DFT results

Within PBEsol, CsInBr2 (space group C2/c) is found to have a wavenumber of the lowest-lying optical phonon at the Brillouin zone centre (negative if imaginary) of 23.89 cm⁻¹, an average high-frequency dielectric constant of 3.857 and a static refractive index n(0) averaged over directions of 1.964.
Within PBEsol, spinel magnesium orthosilicate (biaxially strained by -1.2% in the (001) plane) is found to have a wavenumber of the lowest-lying optical phonon at the Brillouin zone centre (negative if imaginary) of 197.8 cm⁻¹, an average high-frequency dielectric constant of 3.103, a static refractive index n(0) averaged over directions of 1.761 and a birefringence n_∥ − n_⊥ relative to the optic axis of 0.009. In the lab, unstrained Mg2SiO4 (forsterite) shows a refractive index of 1.67 (at 589 nm, single value for birefringent crystal). In the lab, unstrained Mg2SiO4 (forsterite, Pnma) shows a size of the birefringence of 0.035 (at 589 nm).
copper selenite (CuSeO3) (space group P-1) was studied in r2SCAN+D3(BJ) (remark: not the ground state), where its wavenumber of the lowest-lying optical phonon at the Brillouin zone centre (negative if imaginary) equals 89.59 cm⁻¹.
triclinic CaGe2O5 (biaxially strained by -1% in the (100) plane) was studied in PBEsol, where its wavenumber of the lowest-lying optical phonon at the Brillouin zone centre (negative if imaginary) equals 103.0 cm⁻¹.